Simulation summary

MS-PBEl predicts that the Ca₂PtAu (010) surface in Amm2, #38 (slab thickness = 7.8 Å) has a density of states within about 0.2 eV of the Fermi level of 0.391 states/eV per atom.

r2SCAN+rVV10 predicts that a neutral F monovacancy (VF) (site 4 of 4) in TlCdZrF₇ in Cmcm, #63 (supercell of 40 atoms) (remark: doubtful: a label or description may not fit the structure that was computed) has a largest spin moment on one atom of 0.142 μB.

LDA predicts that the LiBaBi (100) surface in P4/nmm, #129 (slab thickness = 14.9 Å) has an ionization potential of 2.99 eV.

PBEsol gives a Bi atom occupying a Hf lattice site (BiHf) in ScHfN₂ in P4/mmm, #123 (1 out of 8) a density of states within about 0.4 eV of the Fermi level of 0.208 states/eV per atom.

r2SCAN+D3(BJ) predicts that Sb substituting for Sn in TiSn2S6 in P-31m (16.7% Sb) has a lattice constant a of 6.247 Å, a lattice constant c of 5.851 Å, a mean distance from the doped site to its 6 nearest neighbours of 2.546 Å and a change in volume per atom of -0.041 %.

SG4 gives the LiMgCl₂Br (001) surface in P2₁/m, #11 (slab thickness = 9.0 Å) a surface energy of 0.20 J/m2.

HSE06 predicts that the MnHfF₆ (101̄0) surface in R3̄, #148 (slab thickness = 6.7 Å) has an electron affinity of 2.97 eV.

PBEsol gives the neutral O interstitial (Oᵢ) in HfNb₂B₄ in Immm, #71 (relative to the pure elements, supercell of 35 atoms) a formation energy of -0.02 eV.

HSE06@PBE gives KCNSe in Pbcm, #57 a calculated band gap of 4.71 eV.

r2SCAN gives Mg₂Cd₂ZnS₅ in Cm, #8 a lattice constant a of 13.34 Å, a lattice constant b of 4.015 Å, a lattice constant c of 9.869 Å and a β of the conventional cell of 119.4 °.

r2SCAN gives In2Al2N3Sb in Pm a density of states within about 0.4 eV of the Fermi level of 0.130 states/eV per atom.

MS1 predicts that TiAuAl2 in P4/mmm has a density of states within about 0.4 eV of the Fermi level of 0.453 states/eV per atom.

PBEsol gives the Al₂AsBi (110) surface in I4̄2d, #122 (slab thickness = 4.3 Å) an electron affinity of 3.64 eV.

r2SCAN predicts that the orthorhombic dicobalt silicide (110) surface (slab thickness = 7.3 Å) has a density of states within about 0.2 eV of the Fermi level of 0.516 states/eV per atom, a spin polarisation near the Fermi level of -39.54 % and a largest spin moment on one atom of 1.716 μB.

PBEsol predicts that Mg₃Y₄Ir in P4/mmm, #123 has a density of states within about 0.4 eV of the Fermi level of 0.831 states/eV per atom.

rVV10 predicts that the (110) surface of SrY4Se5 in C2/m (7.7 Å film) has a work function of 3.60 eV.

SevenNet-l3i5 (machine-learned potential) predicts that a Na atom occupying a Ca lattice site (NaCa) in calcium metagermanate perovskite in Pnma, #62 (1 out of 8) has a substitution energy of 4.13 eV.

r2SCAN predicts that BaSr3O8 in Immm (remark: doubtful: the cell and its end members may not have kept one structure) has an energy of mixing from BaO2 and SrO2 in the I4/mmm structure of 17.55 meV/atom.

PBEsol predicts that the Hf₆PtP₂ (101̄0) surface in P6̄2m, #189 (slab thickness = 6.3 Å) has a surface energy of 1.92 J/m2.

HISS gives a Na atom occupying a Ba lattice site (NaBa) (9-fold site) in Ba₄Zr₃O₁₀ in I4/mmm, #139 (1 out of 8) a calculated widest gap near the Fermi level of 5.265 eV, a calculated gap between filled and empty levels of 0.000 eV, a net spin moment of the cell of 1 μB and a largest spin moment on one atom of 0.165 μB.

PBEsol+DMFT gives the (10-10) surface of TaFeGe in P-62m (5.4 Å film) a largest lasting moment of a d shell in the paramagnet of 1.730 μB and a largest instantaneous moment of a d shell of 2.287 μB.

r2SCAN+D3(BJ) predicts that an As atom occupying a Te lattice site (AsTe) (site 2 of 2) in WMoSe₂Te₂ in P3̄m1, #164 (1 out of 16) has a lattice constant a of 3.394 Å, a lattice constant c of 27.21 Å, a mean distance from the doped site to its 3 nearest neighbours of 2.553 Å and a change in volume per atom of -0.920 %.

LDA predicts that an Ag atom occupying a Rh lattice site (AgRh) in TiRh₂Al₈ in Immm, #71 (1 out of 6) has a density of states within about 0.4 eV of the Fermi level of 0.295 states/eV per atom.

r2SCAN gives a neutral C monovacancy (VC) in Y₄CSn₂ in I4/mmm, #139 (relative to the pure elements, supercell of 35 atoms) a formation energy of 1.81 eV.